Computed values

| compound | symmetry | functional | result |
|---|---|---|---|
| Tl2PdF3Br | Amm2 | r²SCAN | maximum phonon frequency at Γ (simulation cell) 494.4 1/cm |
| Nb3N | P-6m2 | PBEsol | ΔEf -0.46 eV atom⁻¹ |